Computed values

| formula | space group | system | functional | εzz (z normal to the (0001) plane) [%] |
|---|---|---|---|---|
| Mo2WNbS8 | P3m1 | +2% biaxial strain in the (0001) plane | PBE+D3(BJ) | -0.561 |